## amorphous mixed oxide of indium, gallium and zinc in the atomic proportions 1:2:1, Ga atom (bonded to 4 O; to 5 O without the defect; 2.30 Å from the defect) at an O vacancy (charge +2; the missing O was bonded to 2 Ga and 1 Zn; nearest metals Zn at 2.1 Å, Ga at 2.3 Å, Ga at 2.9 Å, Ga at 3.0 Å and Zn at 3.7 Å)
r2SCAN meta-GGA results
remark: not checked against measurements; a learned potential made the glass; without the cell's charged background, about 0.2 eV higher per unit of positive charge; with the core hole its sign may differ
initial-state contribution to the Ga 1s binding energy shift from the average over Ga atoms in the defect-free film: -0.27 eV
initial-state Ga 1s core-level binding energy shift relative to the same atom in the defect-free structure: -0.33 eV